First-principles data

Formula  Space group  Functional  Remark  Largest atomic moment [μB]  Magnetisation [T]  Size of the spin polarisation at Fermi level [%]  Lead of parallel spins over the best other order [meV per magnetic atom]
IrCeGeO  P4/nmm  r²SCAN  the magnetic order is undecided  0.69  0.13  74  4
Ca2Ir2Zn  Immm  r²SCAN  the magnetic order is undecided  0.32  0.00  0.00  -1